{"compound": "Cu5Pt4Co3", "space_group": "P3m1", "method": "EAM (force field)", "volume [Å³/atom]": 12.7}
{"compound": "C2N2O6S2", "space_group": "C2/c", "method": "HSE06+D3(BJ)", "remark": "doubtful", "hole mass (harmonic mean over directions) [m_e]": 7.537}
{"compound": "NbAl3O7", "space_group": "Pnma", "method": "r²SCAN+D3(BJ)-ATM", "calculated smallest direct gap [eV]": 3.045}
{"compound": "NiRuF6", "space_group": "P312", "method": "r²SCAN", "density of states within about 0.2 eV of the Fermi level [states/eV per atom]": 0.622, "spin polarisation near the Fermi level [%]": -100, "largest spin moment on one atom [μB]": 1.770}
{"compound": "Hg3PbS2Se2", "space_group": "Pmm2", "system": "Amm2 ordering", "method": "LDA", "hole mass (harmonic mean over directions) [m_e]": 1.625}
{"compound": "SbB3N4", "space_group": "Cm", "system": "constrained to the AlB3N4 lattice", "method": "GFN1-xTB (tight binding)", "remark": "doubtful: it relaxed to a cell whose proportions differ from the given one's by over 8%", "electron effective mass [m_e]": 1.20}
{"compound": "In3Pt2Nd3", "space_group": "P-62m", "method": "SevenNet-0 (machine-learned potential)", "volume [Å³/atom]": 25.5}
{"compound": "Mo2WTaC4", "space_group": "P3m1", "system": "+1% (0001) biaxial strain", "method": "MACE-MPA-0 (machine-learned potential)", "energy relative to the unstrained cell [meV/atom]": 4.269, "mean in-plane stress, positive in tension [GPa]": 6.341}
{"compound": "Ru4Co5", "space_group": "I4/mmm", "method": "r²SCAN", "reflectance at 589 nm [%]": 67.88, "refractive index at 589 nm": 3.297, "extinction coefficient at 589 nm": 4.753, "refractive index at 193 nm": 0.896, "extinction coefficient at 193 nm": 2.163}
{"compound": "ScGaN2", "space_group": "P3m1", "system": "at 6 GPa", "method": "HSE", "calculated smallest direct gap [eV]": 3.560}
{"compound": "Sn2Ag3", "space_group": "C2/m", "method": "WC", "calculated band gap [eV]": 0.00}
{"compound": "SnZn6", "space_group": "R-3m", "method": "MS0", "remark": "doubtful: it includes the strain energy of another functional's geometry", "formation energy [eV/atom]": 0.12}
{"compound": "Zr6C2O", "space_group": "P42/mnm", "method": "r²SCAN", "formation energy [eV/atom]": -1.17}
{"compound": "Cu2AgAsSO3", "space_group": "Cm", "method": "r²SCAN", "density [g/cm³]": 5.719, "mean distance to the nearest neighbour [Å]": 1.952, "lattice constant a [Å]": 7.283, "lattice constant b [Å]": 7.507, "lattice constant c [Å]": 5.258, "β of the conventional cell [°]": 128.0}
{"compound": "SrLi2S2", "space_group": "I41/amd", "method": "HSE", "calculated band gap [eV]": 4.02}
{"compound": "Pb5CoGd", "space_group": "P4/mmm", "method": "GGA-PBEsol", "elastic constant C13 [GPa]": 47.21, "elastic constant C33 [GPa]": 90.47, "elastic constant C44 [GPa]": 7.39, "largest spin moment on one atom [μB]": 6.921, "Poisson's ratio (Hill average)": 0.386, "longitudinal speed of sound in a polycrystal [km/s]": 2.621}
{"compound": "C6H9N3Se2", "space_group": "P2_1", "method": "HSE06+D3", "mean distance from the Se site to its first shell of neighbours [Å]": 1.815}
{"compound": "rock-salt HfC", "method": "SevenNet-l3i5 (machine-learned potential)", "remark": "without LO-TO splitting", "highest zone-center phonon [cm-1]": 314}
{"compound": "hexagonal BaF2", "method": "GGA-PBEsol", "hole mass (harmonic mean over directions) [m_e]": 2.214, "median energy of the optical transitions [eV]": 12.43}
{"compound": "TaTi4C5", "space_group": "I4/m", "system": "constrained to the Zr4TaC5 lattice", "method": "HSEsol+SOC", "density of states within about 0.2 eV of the Fermi level [states/eV per atom]": 0.181}
{"compound": "tetragonal MoB", "system": "under 2 GPa", "method": "r²SCAN", "lattice constant a [Å]": 3.109, "lattice constant c [Å]": 16.93, "density [g/cm³]": 8.666, "mean distance to the nearest neighbour [Å]": 2.085, "shortest distance from Mo to its first shell of neighbours [Å]": 2.309, "longest distance from Mo to its first shell of neighbours [Å]": 2.503, "experimental value": "MoB (MoB type, tetragonal, I41/amd) at ambient pressure: a = 3.105 Å; MoB (tetragonal, I41/amd) at ambient pressure: density = 8.77 g/cm³ (X-ray density)"}
{"compound": "C14H6Br2O2", "space_group": "P-1", "system": "under 8 GPa", "method": "LDA", "remark": "doubtful", "hole mass (harmonic mean over directions) [m_e]": 3.020}
{"compound": "Mn5NiCu4", "space_group": "P3m1", "method": "SevenNet-0 (machine-learned potential)", "remark": "not the ground state", "volume [Å³/atom]": 11.4}
{"compound": "FeCuBr2I2", "space_group": "P1", "system": "+1% (001) biaxial strain", "method": "r²SCAN", "remark": "doubtful", "hole mass (harmonic mean over directions) [m_e]": 2.497}